Computed values

crystal & symmetry & system & functional & remark & magnetic moment [μB per atom] \\
\hline
Fe2Ni5(110) slab & C2/c & 8.0 Å film & HSE12s & - & 1.61 \\
CrSi2(001) slab & Fddd & 10.5 Å film & HSE06 & doubtful & 0.27 \\
V2TiMoO8(001) slab & Immm & 9.8 Å film & HSE06 & - & 0.33 \\
CoNi2Cu2 & C2 & - & SOGGA & - & 0.51 \\
CrGeO4(110) slab & I41md & 6.6 Å film & r2SCAN+rVV10 & - & 0.33 \\
CoCu6 & R-3m & - & r2SCAN & - & 0.26 \\
MnAuAg(110) slab & I4mm & 11.8 Å film & r2SCAN & - & 1.48 \\
Rh2CoAl(110) slab & Fm-3m & 8.3 Å film & PBEsol & - & 0.75 \\
MnPdAl2 & P4/mmm & - & LDA & - & 0.47 \\
MnCo3B2 & Fmm2 & - & r2SCAN & - & 1.10 \\
Ti4CrWGa4 & P4/m & - & TPSS & - & 0.26 \\
Rb2VF2Br4 & I4/mmm & - & HSE03 & - & 0.11 \\